First-principles data

[GGA-PBEsol] Mg4La4BiSb3O2 (space group Amm2): calculated electronic band gap = 0.00 eV
[r2SCAN0] LiAlSnSe4 (space group I-4): calculated electronic band gap = 3.61 eV
[PBEsol+DMFT] Cu3Ni3Sn2 (space group Pm): calculated electronic band gap = 0.00 eV
[HSE] B2PSb (space group R3m): calculated electronic band gap = 0.85 eV
[r²SCAN] LaHg2Cd (space group Fm-3m), on the lattice of LaHg2Tl: calculated electronic band gap = 0.00 eV
[r²SCAN] Ru7Mn3 (space group P3m1), in the unit cell of Fe7Mn3: calculated electronic band gap = 0.00 eV
[DFT-LDA] La3B2C2O2 (space group C2/m): calculated electronic band gap = 0.00 eV
[HSE] Na2CuSbS4 (space group Amm2), under biaxial strain of -3% in the (001) plane: calculated electronic band gap = 0.00 eV